Computed values

With PBEsol+DMFT, we obtain for MnRbSe2 [I-4m2, No. 119] a highest long-lived on-site d-electron moment in the paramagnetic (PM) phase of 3.744 μ_B and a max. instantaneous d moment of 3.917 μ_B.
Calculations on a neutral vacant Zn site in AlCaCuZn [R3m, No. 160] (32-atom simulation cell) with HISS yield a DOS within ~0.4 eV of EF of 0.308 states/eV per atom.
Calculations on hcp tin(10-10) surface [P6_3/mmc, No. 194] (11.7 Å thick) with PET-OMAD-S (machine-learned potential) yield a surface energy γ of 0.3 J m-2. Experiment gives Sn (I41/amd) a mean surface energy of 0.685 J/m² (in Sn vapour, wire stretching).
With DFT (r2SCAN), we obtain for substitutional Ru on the Fe site (site 1 of 4) in Fe4Mn3 [R3m, No. 160] (dopant: Ru, 25%) (remark: not the ground state; doubtful) a unit cell dimension a of 2.676 Å, a unit-cell edge length c of 44.64 Å, a ⟨dNN⟩ (dopant site, 12-fold coordination) of 2.649 Å and a relative variation of the volume per atom of 3.084 %.